formula  system  theory  remark  ¹¹⁵In nuclear quadrupole coupling constant (C_Q) [MHz]
low-density non-crystalline InGaZnO₄ (mass density 5.24 g/cm³)  In atom (bonded to 5 O; 3.73 Å from the defect) at an O vacancy holding one H (charge +1; as H on metal; the missing O was bonded to 2 Ga and 1 Zn; nearest metals Ga at 1.8 Å, Ga at 2.1 Å, Zn at 2.7 Å, In at 3.6 Å and In at 3.9 Å)  LAK on r²SCAN geometries  such values missed their lab check, which had only other elements; a learned potential made the glass  193